Simulation summary

pristine Ir(111), surface Ir atom (bonded to H and 9 Ir, and to N of the adsorbate; 0.1 Å above the adsorbate-free surface's top heavy atom) beside the adsorbed product of the step NMe2* → MeN=CH2* + H* (earlier: NMe2 is adsorbed alone), adsorbed at an areal density of 0.98/nm² by r2SCAN+rVV10 (remark: the product may have lower forms) → Ir-H bond distance 1.87 Å, shortest Ir–Ir bond 2.65 Å, largest bond length d(Ir–Ir) 2.84 Å, iridium–nitrogen bond distance to the adsorbate 2.10 Å